DFT results

α-cristobalite SiO2(101) with 4.9 single silanols per nm², reaction Al-O-H* + InMe3 → Al-O-InMe2* + CH4 (next cycle's ligand exchange; following O-H* + AlMe3 → O-AlMe2* + CH4 and then O-AlMe2* + H2O → O-AlMe(OH)* + CH4 and then O-AlMe(OH)* + H2O → O-Al(OH)2* + CH4; the grafted Al is bonded to one O and one OH of the surface), 1.63 nm² cell
functional: HSE06-D3(BJ)//r2SCAN+rVV10
remark: the reference surface relaxed to a lower form; the starting fragment isn't quite the equation's
post-reaction slab LUMO (vs. vacuum, any volatile product removed): -1.08 eV